Simulation summary

- Rh₉La₃P₂ in P3̄m1, trigonal, neutral vacancy on the phosphorus sublattice, 28-atom supercell, referenced to the pure elements: HSE06 hybrid DFT (remark: doubtful: it includes the strain energy of another functional's geometry) formation energy 4.74 eV
- NiGaO3, (001) film, about 9 Å thick ({0001} on the underlying hexagonal axes), with In for the outermost Ga: PBEsol+DMFT largest lasting moment of a d shell in the paramagnet 1.750 μB, largest instantaneous moment of a d shell 1.823 μB
- RhNbBaO₆ in P312, trigonal, (112̄0) surface, 7.9-Å-thick slab: HSE06 hybrid DFT ionization energy 6.80 eV
- MgHf2Pt4Zn in R-3m, (10-10) surface, 5.2 Å film: PET-OMat-S (machine-learned potential) surface energy 1.26 J/m2
- Ga₃Rh₂IrFe₃Ti₂Hf in Cm, monoclinic: r2SCAN meta-GGA energy of mixing from HfTi2Fe3Rh3Ga3 and HfTi2Fe3Ir3Ga3 in the Imm2 structure -0.992 meV/atom, density of states within about 0.4 eV of the Fermi level 0.251 states/eV per atom
- MgZn2SSe2 in Cm: DFT (PBEsol) volume 22.4 Å³/atom
- IrCeGe₃ in I4mm, tetragonal, germanium-site silicon (4-fold site), 1 out of 15: DFT (PBEsol) substitution energy -0.29 eV
- Pt₂TiZrSi₂ in Pmc2₁, orthorhombic, (010) surface, 22.3-Å-thick slab: HSE06 hybrid DFT computed band gap 0.00 eV
- Li3TbBi2 in P-3m1: r2SCAN meta-GGA density of states within about 0.2 eV of the Fermi level 0.745 states/eV per atom, spin polarisation near the Fermi level -95.08 %, largest spin moment on one atom 5.943 μB
- TaYN₂O in Pmc2₁, orthorhombic: r2SCAN meta-GGA (remark: doubtful) hole mass (harmonic mean over directions) 1.626 m_e
- CoNbGe in F4̄3m, cubic: DFT (PBEsol) (remark: without LO-TO splitting) highest zone-center phonon frequency 283 cm-1
- Al₄AgTi₃ in P2/m, monoclinic, neutral vacancy on the silver sublattice, simulation box of 32 atoms: HSEsol density of states within about 0.4 eV of the Fermi level 0.542 states/eV per atom
- CuCo₂Si₂ in P4/mbm, tetragonal, cobalt-site rhodium, 1 out of 12: r2SCAN+rVV10 density of states within about 0.4 eV of the Fermi level 0.309 states/eV per atom
- Sc2NiIn2Sn4 in Cmmm, (100) surface, 6.3 Å film: r2SCAN meta-GGA mean distance to the nearest neighbour 2.784 Å, distance between the film's outermost nuclei 4.427 Å, shortest distance between two atoms 2.624 Å
- Sn₃Cr₁₂Si in Fm3̄, cubic: r2SCAN+rVV10 formation energy 0.30 eV/atom
- PtHf₂S₃Se₃ in Cm, monoclinic, 2D sheet, 2-layer slab: r2SCAN+rVV10 (remark: doubtful) electron affinity 4.86 eV
- CrIr in Pmma, (100) surface, 8.3 Å film: r2SCAN meta-GGA surface energy 2.63 J/m2
- WZr₂Si₂ in P4/mbm, tetragonal: HSE06 hybrid DFT formation energy -0.83 eV/atom
- CuGd₃O₆ in P1̄, triclinic, (110) surface, 11.8-Å-thick slab: r2SCAN meta-GGA (remark: doubtful: the cells may differ in a second way, such as a distortion that only some of them made, so their differences needn't come from the stated change) surface energy 1.07 J/m2
- Sc₄SeS₃ in Cmmm, orthorhombic, neutral vacancy on the selenium sublattice, simulation box of 32 atoms: DFT-LDA density of states within about 0.4 eV of the Fermi level 0.521 states/eV per atom
- AuCuRb₁₀O₄Te₂ in I4/mmm, tetragonal: SCAN formation energy -1.21 eV/atom
- VNbO₅ in P4/nmm, tetragonal, (100) surface, 16.9-Å-thick slab: DFT-LDA electron affinity 6.05 eV
- Ga₃In₃P₄Sb₂ in P1, triclinic, neutral interstitial antimony, 36-atom supercell, referenced to the pure elements: DFT (PBEsol) formation energy 1.57 eV
- Sc₅NO₅ in C2/m, monoclinic: SevenNet-0 (machine-learned potential) formation energy -3.03 eV/atom